formula, symmetry, case, method, remark, result
Ba1 P2 Pd8, "C2/m, No. 12", -, GGA-PBEsol, -, calculated energy gap 0.00 eV
Na6AsBi, P-6m2, "(11-20) surface, 13.1 Å film", r2SCAN+SOC, doubtful: it includes the strain energy of another functional's geometry, surface energy per unit area 0.40 J m-2